Calculated properties

The neutral fluorine self-interstitial in barium silver zinc fluoride (BaAg2ZnF8) (P-1) (36-atom supercell, elemental reference states) was studied in DFT-PBEsol, where its formation energy equals -1.28 eV.

A neutral phosphorus-on-copper antisite defect in MgCuPI (Pmm2) (32-atom supercell, elemental reference states) was studied in DFT (LDA) (remark: doubtful: it includes the strain energy of another functional's geometry), where its formation energy equals -0.60 eV.

A neutral selenium vacancy defect in Ag2SbTe2Se (Cm) (36-atom supercell, elemental reference states) was studied in DFT (r2SCAN) (remark: doubtful: it includes the strain energy of another functional's geometry), where its formation energy equals 0.82 eV.

Within DFT-PBEsol, a neutral nitrogen vacancy defect (site 2 of 4) in ordered Sc0.625In0.375N (Fmm2) (32-atom supercell, elemental reference states) is found to have a formation energy of 2.91 eV.

Within DFT (r2SCAN), neutral oxygen in an interstitial position in In3Al3P4Sb2 (P1) (24-atom supercell, elemental reference states) is found to have a formation energy of -1.82 eV.

A neutral Sn vacancy in Au2Cu2Sn (P4/mbm) (30-atom cell, from the pure elements) was studied in r2SCAN+SOC (remark: doubtful: it includes the strain energy of another functional's geometry), where its formation energy equals 0.84 eV.

Within DFT (r2SCAN), a neutral Sn-on-Si antisite (site 3 of 13) in Sn3Si13 (Cm) (48-atom cell, Sn-rich) (remark: doubtful: it includes the strain energy of another functional's geometry) is found to have a formation energy of 0.25 eV.

A neutral gallium vacancy defect (site 3 of 7) in Ga7NP2As4 (P1) (28-atom supercell, elemental reference states) was studied in DFT (r2SCAN), where its formation energy equals 3.73 eV.

Within MACE-MPA-0 (machine-learned potential), a neutral phosphorus vacancy defect (site 6 of 8) in ordered In0.125Ga0.25Al0.625P (Pm) (32-atom supercell, elemental reference states) is found to have a formation energy of 3.59 eV.

Within r2SCAN+SOC, neutral hydrogen in an interstitial position in InAl5N5P (Cm) (36-atom supercell, elemental reference states) is found to have a formation energy of 2.20 eV.

A neutral niobium-on-silicon antisite defect in niobium silicide (NbSi2) (P3112) (Si-rich case, periodic cell with 27 atoms) was studied in DFT-PBEsol, where its formation energy equals 4.30 eV.

Within BEEF-vdW, a neutral iridium vacancy defect (next to 1 Co, 8 Ir and 3 Ni) in Ir-Co-Ni compound Ir6CoNi (C2/m) (32-atom supercell, elemental reference states) (remark: doubtful: it includes the strain energy of another functional's geometry) is found to have a formation energy of 1.49 eV.

Within SevenNet-l3i5+D3(BJ) (machine-learned potential), a neutral tin vacancy defect in potassium calcium tin oxide (K2CaSnO4) (P2/m) (32-atom supercell, elemental reference states) is found to have a formation energy of 9.56 eV.

Within PET-OMat-S+D3(BJ) (machine-learned potential), a neutral sulfur vacancy defect (site 1 of 4) in HfSn3S4Se4 (P3m1) (36-atom supercell, elemental reference states) is found to have a formation energy of 3.89 eV.

Within MACE-MPA-0+D3(BJ) (machine-learned potential), a neutral Mg vacancy in MgCdZn2O4 (P2/m) (32-atom cell, from the pure elements) is found to have a formation energy of 5.43 eV.

Within DFT (r2SCAN), a neutral carbon vacancy defect (next to 1 Hf and 5 Ti) in ordered Hf0.5Ti1.5CSi (Pm) (32-atom supercell, elemental reference states) is found to have a formation energy of 2.72 eV.

Within DFT (r2SCAN), a neutral tantalum vacancy defect in francium thallium tantalum oxide (Fr2TlTaO4) (Imm2) (32-atom supercell, elemental reference states) is found to have a formation energy of 16.48 eV.

Within DFT (r2SCAN), a neutral titanium vacancy defect (site 3 of 3) in H2Ti6O13 (C2/m) (42-atom supercell, elemental reference states) (remark: doubtful: two programs disagree under PBEsol) is found to have a formation energy of 13.62 eV.

Within DFT-PBEsol, a neutral Sb-on-In antisite (site 4 of 5) in In5SnSb3Te (P1) (30-atom cell, from the pure elements) is found to have a formation energy of 1.01 eV.

A neutral lanthanum vacancy defect (next to 9 Te) in lanthanum bismuth telluride (La4BiTe7) (P-4m2) (24-atom supercell, elemental reference states) was studied in r2SCAN+SOC (remark: doubtful: it includes the strain energy of another functional's geometry), where its formation energy equals 5.92 eV.

Within DFT-PBEsol, a neutral germanium-on-silicon antisite defect (next to 2 Si and 2 Sn) in ordered Sn0.5Ge0.125Si0.375 (Amm2) (32-atom supercell, elemental reference states) is found to have a formation energy of -0.11 eV.

Within MACE-MPA-0 (machine-learned potential), neutral oxygen in an interstitial position in tin silicide (SnSi11) (P31m) (Si-rich case, periodic cell with 36 atoms) (remark: doubtful) is found to have a formation energy of -2.86 eV.

Neutral helium in an interstitial position in Pd-In compound PdIn (P6/mmm) (In-rich case, periodic cell with 36 atoms) was studied in DFT-PBEsol, where its formation energy equals 0.57 eV.

Within DFT (LDA), a neutral Zn vacancy (site 2 of 2) in Ca4Zn3In (I4/mmm) (32-atom cell, from the pure elements) (remark: doubtful: it includes the strain energy of another functional's geometry) is found to have a formation energy of 0.72 eV.